[PET-MAD-S 1.6 (machine-learned potential)] cubic LiYRhAs (F-43m): E_f = -0.84 eV/atom
[HSE06 hybrid DFT] rhombohedral LuInC3N6 (R3c): E_f = -0.39 eV/atom
[HSE06 hybrid DFT] rhombohedral YLiAu4 (R3m) (remark: doubtful: it includes the strain energy of another functional's geometry): E_f = -0.61 eV/atom
[r2SCAN meta-GGA] orthorhombic Hf2CrN3 (Immm): E_f = -1.50 eV/atom
[r2SCAN meta-GGA] tetragonal Ta4AlGa (I422): E_f = -0.26 eV/atom
[rVV10] rhombohedral Cd4HgSTe4 (R3m) (remark: doubtful: it includes the strain energy of another functional's geometry): E_f = -0.35 eV/atom
[DFT (PBEsol)] trigonal CdHg2ZnS4 (P3m1): E_f = -0.44 eV/atom
[DFT-LDA] rhombohedral NaPSe2 (R-3m): E_f = -0.42 eV/atom
[DFT (PBEsol)] Ni4In7Sn (P-43m): E_f = -0.17 eV/atom
[rev-vdW-DF2] rhombohedral Sr3Bi2Se6 (R-3m): E_f = -1.33 eV/atom
[DFT (PBEsol)] NbGe2 (Fddd): E_f = -0.41 eV/atom [experimental value: NbGe2 (P6222): formation enthalpy -20.8 kcal/mol (298 K)]
[LAK] hexagonal YNi2Zn (P63/mmc) (remark: doubtful: it includes the strain energy of another functional's geometry): E_f = -0.29 eV/atom